Compound & System & Functional & Remark & Energy of the molecule beside the bond before it reacts (relative to the free gas and the empty glass) [eV] \\
\hline
organosilicate glass (SiCOH) with two methyl groups to three Si (modelled as Si27C18O45H54) & reaction Si-O + H2 → Si-H + H-O of one molecule with one Si-O bond, at one 1.61 Å bond picked as typical, with the attacked Si bonded to 4 O, and the leaving O to 2 Si at an angle of 145° to the bond & r2SCAN on r2SCAN+rVV10 geometries & not checked against measurements; the glass is a bond-switching model & -0.03 \\
a-SiCN:H with 39 at.% H (modeled as Si₃₆N₂₂C₂₈H₅₄) & reaction Si-C + HBr → Si-Br + H-C of one molecule with one Si-C bond, at one 1.87 Å bond picked for a low product, with the attacked Si bonded to 1 H, 1 N and 2 C, and the leaving C to 4 Si at angles of 104°, 108° and 129° to the bond & r2SCAN on r2SCAN+rVV10 geometries & not checked against measurements; the glass is a bond-switching model & -0.18 \\